Task: estimate the PBE result for ScInAlN3 (space group P3m1).
Answer: elastic stiffness constant C33 416.9 GPa, elastic stiffness constant C44 101.0 GPa, ν (Hill average) 0.255, speed of sound (longitudinal, polycrystalline) 7.804 km/s, vt (polycrystal) 4.474 km/s and Debye temperature from elastic constants 665.5 K

Q: What does PBE give for an isolated sheet of TiSe2?
A: The DOS near EF (about ±0.4 eV) is 0.281 states/eV per atom.

Q: What does PW91 give for the (11-20) face of ZrV2CN2 (space group P3m1) (6.1 Å thick film)?
A: The workfunction is 3.2 eV.

Task: estimate the PBEsol result for a sheet of HfSnZr2O8.
Answer: avg. NN distance rNN 2.093 angstrom, thickness between the outermost atoms 1.945 angstrom, a 6.473 angstrom, b-axis lattice constant 11.21 angstrom, avg. distance from Hf to its 6 NNs 2.091 angstrom and avg. distance from Sn to its 6 NNs 2.101 angstrom

Q: What does PBE+U give for the (010) surface of ScCu3In2O6 (space group C2/m) (4.9 Å film)?
A: The CBM depth below vacuum is 3.7 eV.

Task: estimate the PBE result for the (100) face of MnP-type ZrTe (3.7 Å thick film).
Answer: DOS near EF (about ±0.2 eV) 1.722 states/eV per atom

Q: What does MACE-MPA-0 (machine-learned potential) give for a neutral oxygen vacancy defect (VO) (site 2 of 6) in Cd2SeSO8 (space group Pm) (24-atom supercell, referenced to the pure elements)?
A: The ΔEf is 1.2 eV.

Task: estimate the PBE result for GaAlAsSb (space group R3m).
Answer: modulus of rigidity (Hill average) 33.92 GPa, VRH Young's modulus 84.36 GPa, elastic stiffness constant C11 106.2 GPa, elastic stiffness constant C12 32.14 GPa and elastic stiffness constant C13 25.98 GPa